First-principles data

the aqueous cleavage of the Si-C bond of SiF3-C≡CH (a cluster model of a low-k film, as made or after a plasma) by OH⁻, 3 further explicit waters, etchant at 1 mol/L, associative path / ωB97M-V/SMD//B3LYP-D4 (remark: this method missed its lab check) / electronic energy of the reactant complex relative to the separated reactants -19.8 kJ/mol / electronic energy of the first intermediate relative to the separated reactants (adduct) -161.4 kJ/mol / electronic energy of the second transition state relative to the separated reactants (Si-C breaks) -72.8 kJ/mol / electronic energy of the second intermediate relative to the separated reactants (with the bond broken and a new group on the center) -77.4 kJ/mol / electronic energy of the third transition state relative to the separated reactants (2 H transfers) -72.3 kJ/mol / electronic energy of the product complex relative to the separated reactants -214.3 kJ/mol